Simulation summary

Calculations on a regular silicon-silicon bond near the interface of SiO₂ on Si₀.₅Ge₀.₅(001) biaxially strained to match silicon (1.6 Å into the Si0.5Ge0.5 from interface 1, total charge 0, reaction: Si-Si + NH3 → Si-NH2 + H-Si) with r²SCAN + harmonic transition-state theory (remark: one path at one site in one model; an end point may not be fully relaxed; only H's modes are counted; no tunnelling; not checked against measurements) yield a hydrogen/deuterium rate ratio of the back reaction at 125 °C of 1.9 and a hydrogen/deuterium rate ratio of the back reaction at 400 °C of 1.6.
Calculations on a germanium dangling bond back-bonded to three germanium atoms near the interface of SiO₂ with Ge(001) (1.1 Å into the Ge from interface 2, total charge 0, reaction: Ge-H → bare Ge + H in a nearby bond) with r²SCAN + harmonic transition-state theory (remark: one path at one site in one model; the products have a lower arrangement; only H's modes are counted; no tunnelling; not checked against measurements) yield a hydrogen/deuterium rate ratio of the back reaction at 125 °C of 1.7 and a hydrogen/deuterium rate ratio of the back reaction at 400 °C of 1.5.
Calculations on an O vacancy near the interface of GeO2 on Ge(001) (0.6 Å into the amorphous GeO2 from interface 1, total charge 0, reaction: among the atoms of Ge-Ge + NH3, a step that breaks N-H and forms Ge-H) with r²SCAN + harmonic transition-state theory (remark: one path at one site in one model; a more direct path may be much lower; an end point may not be fully relaxed; only H's modes are counted; no tunnelling; not checked against measurements) yield a hydrogen/deuterium rate ratio of the back reaction at 125 °C of 2.3 and a hydrogen/deuterium rate ratio of the back reaction at 400 °C of 1.8.